Within DFT-r2SCAN, a Co dopant on a Ge site in cadmium germanium diphosphide chalcopyrite (1 in 8) is found to have a cell length a of 5.743 Å, a unit cell dimension c of 10.73 Å, a mean dopant-site bond length (CN = 4) of 2.175 Å and a relative change in mean atomic volume of -1.528 %.
tetragonal Fe2AlGe [P4/mmm] was studied in DFT-PBEsol, where its cell length a equals 3.990 Å and its unit cell dimension c equals 2.847 Å.
Within DFT-r2SCAN, tetragonal Ge2Si3 [I-4m2] is found to have a cell length a of 3.910 Å and a unit cell dimension c of 27.62 Å.
Within DFT-r2SCAN, monoclinic Pd3Au4Cu [C2/m] is found to have a cell length a of 8.713 Å, a lattice parameter b of 4.055 Å and a unit cell dimension c of 8.078 Å.
hexagonal BaAgBi [P-6m2] was studied in DFT-r2SCAN, where its cell length a equals 4.933 Å, its unit cell dimension c equals 4.832 Å, its D_calc equals 7.406 g/cm^3, its average distance from each atom to its closest neighbor equals 3.144 Å and its smallest interatomic separation equals 2.848 Å.
An Al dopant on a Ni site in tetragonal MgY2Ni [P4/mmm] (12.5% Al) was studied in DFT-r2SCAN, where its cell length a equals 3.485 Å, its unit cell dimension c equals 7.813 Å, its mean dopant-site bond length (CN = 8) equals 3.048 Å and its relative change in mean atomic volume equals 0.917 %.
A Ge dopant on a Ga site (site 2 of 2) in tetragonal Ga3AlP4 [I-42m] (1 in 15) was studied in DFT-r2SCAN, where its cell length a equals 5.466 Å, its unit cell dimension c equals 10.91 Å, its mean dopant-site bond length (CN = 4) equals 2.393 Å and its relative change in mean atomic volume equals 0.216 %.
trigonal HfTaSnSe6 [P3m1] was studied in r2SCAN+D3(BJ), where its cell length a equals 3.690 Å and its unit cell dimension c equals 18.66 Å.
Within DFT-r2SCAN, cubic VIrAl2 [Fm-3m] is found to have a cell length a of 6.071 Å.
A Zn dopant on a Sn site in orthorhombic Ca2SnO4 (dicalcium stannate) [Pbam] (1 in 4) was studied in DFT-r2SCAN, where its cell length a equals 5.768 Å, its lattice parameter b equals 9.559 Å, its unit cell dimension c equals 3.275 Å, its mean dopant-site bond length (CN = 6) equals 2.105 Å and its relative change in mean atomic volume equals -0.952 %.
A (110)-oriented slab of ZrTe (zirconium monotelluride) (about 10 Å thick) was studied in DFT-PBEsol, where its cell length a equals 6.935 Å, its lattice parameter b equals 8.231 Å, its average distance from each atom to its closest neighbor equals 2.822 Å and its out-of-plane distance between the outermost atoms equals 9.958 Å.
Within DFT-HSE06, orthorhombic Cs2GeCl3Br [Fmm2] is found to have a cell length a of 7.522 Å, a lattice parameter b of 7.521 Å, a unit cell dimension c of 17.84 Å, a D_calc of 3.453 g/cm^3, an average distance from each atom to its closest neighbor of 2.946 Å and an average distance between Cs and its 9 nearest neighbours of 3.703 Å.
Within DFT-r2SCAN, monoclinic CoPdNi [C2/m] is found to have a cell length a of 11.07 Å, a lattice parameter b of 2.605 Å, a unit cell dimension c of 5.238 Å, a D_calc of 10.15 g/cm^3, an average distance from each atom to its closest neighbor of 2.447 Å and a conventional unit-cell parameter β of 104.0 degrees.
Within DFT-HSE06, MgBeSn2As4 [I-4] is found to have a cell length a of 5.803 Å, a unit cell dimension c of 11.75 Å, a D_calc of 4.786 g/cm^3, an average distance from each atom to its closest neighbor of 2.411 Å and a smallest interatomic separation of 2.292 Å.
A Pb dopant on an Al site (site 2 of 2) in tetragonal La5InAl4 [P4/mmm] (1 in 16) was studied in DFT-r2SCAN, where its cell length a equals 3.831 Å, its unit cell dimension c equals 19.48 Å, its mean dopant-site bond length (CN = 8) equals 3.386 Å and its relative change in mean atomic volume equals 0.794 %.
Within DFT-r2SCAN, Sn substituting for Bi in Y2BiO2 [I4/mmm] (1 in 5) is found to have a cell length a of 3.853 Å, a unit cell dimension c of 13.63 Å, a mean dopant-site bond length (CN = 20) of 3.750 Å and a relative change in mean atomic volume of 0.206 %.
Within DFT-PBEsol, orthorhombic Ba2AgIn3Sn4 [C222] is found to have a cell length a of 7.187 Å, a lattice parameter b of 7.230 Å and a unit cell dimension c of 11.29 Å.
Within r2SCAN+D3(BJ), N substituting for O (next to 2 Bi) in BaBi4O6Br2 [I4/mmm] (1 in 12) is found to have a cell length a of 3.958 Å, a unit cell dimension c of 32.74 Å, a mean dopant-site bond length (CN = 2) of 2.230 Å and a relative change in mean atomic volume of 0.472 %.
Within DFT-r2SCAN, tetragonal TaRu5Al4 [P4/mmm] is found to have a cell length a of 3.044 Å and a unit cell dimension c of 14.94 Å.
tetragonal La2Ni4GaSi3 [P-4m2] was studied in DFT-r2SCAN, where its cell length a equals 4.103 Å and its unit cell dimension c equals 9.717 Å.
cubic LaNiBi [F-43m] was studied in DFT-r2SCAN, where its cell length a equals 6.705 Å.
Within DFT-r2SCAN, Sc substituting for Zn in wurtzite ZnO [P63mc] (1 in 18) is found to have a cell length a of 3.262 Å, a unit cell dimension c of 5.255 Å, a mean dopant-site bond length (CN = 4) of 2.000 Å and a relative change in mean atomic volume of 1.883 %.
A Sn dopant on an Al site (next to 2 Co and 6 Fe) in orthorhombic FeCoAl2 [Pmma] (1 in 16) was studied in DFT-r2SCAN (remark: doubtful: the cells may be in different spin or electronic states, so their differences needn't come from the stated change), where its cell length a equals 4.093 Å, its lattice parameter b equals 2.869 Å, its unit cell dimension c equals 8.194 Å, its mean dopant-site bond length (CN = 8) equals 2.556 Å and its relative change in mean atomic volume equals 5.268 %.
Within DFT-r2SCAN, cubic PtGaSi [F-43m] is found to have a cell length a of 5.846 Å.
tetragonal CoPt4Pd [P4/mmm] was studied in DFT-r2SCAN, where its cell length a equals 2.734 Å, its unit cell dimension c equals 11.71 Å, its D_calc equals 17.95 g/cm^3, its average distance from each atom to its closest neighbor equals 2.682 Å and its average distance between Pt and its 12 nearest neighbours equals 2.757 Å.
Within DFT-r2SCAN, hexagonal TiCoSi [P-62m] is found to have a cell length a of 5.970 Å and a unit cell dimension c of 3.705 Å.
A vanadium dopant on a Ti site in macedonite (lead(II) titanate) (1 in 8) was studied in DFT-r2SCAN, where its cell length a equals 3.833 Å, its unit cell dimension c equals 4.522 Å, its mean dopant-site bond length (CN = 5) equals 1.904 Å and its relative change in mean atomic volume equals 0.309 %.
Within DFT-PBEsol, a (110)-oriented slab of Ca5ZnIn4 (about 8 Å thick) is found to have a cell length a of 5.340 Å, a lattice parameter b of 18.65 Å, an average distance from each atom to its closest neighbor of 3.206 Å and an out-of-plane distance between the outermost atoms of 5.614 Å.
Se substituting for Br in K3F2Br [Immm] (1 in 5) was studied in DFT-HSE06, where its cell length a equals 4.310 Å, its lattice parameter b equals 5.312 Å, its unit cell dimension c equals 13.65 Å, its mean dopant-site bond length (CN = 8) equals 3.490 Å and its relative change in mean atomic volume equals 0.441 %.
Within DFT-r2SCAN, a Zn dopant on an Al site in cubic ScCu4Al [F-43m] (1 in 4) is found to have a cell length a of 6.886 Å, a mean dopant-site bond length (CN = 16) of 2.879 Å and a relative change in mean atomic volume of -0.273 %.
Within DFT-PBEsol, Sb substituting for Pb (next to 6 Se) in MgPb5S2Se4 [P-1] (1 in 20) is found to have a cell length a of 4.201 Å, a lattice parameter b of 8.407 Å, a unit cell dimension c of 9.430 Å, a mean dopant-site bond length (CN = 6) of 2.906 Å and a relative change in mean atomic volume of -0.509 %.
orthorhombic TaNb2Mo3 [Pmma] was studied in DFT-r2SCAN, where its cell length a equals 4.625 Å, its lattice parameter b equals 4.481 Å and its unit cell dimension c equals 9.654 Å.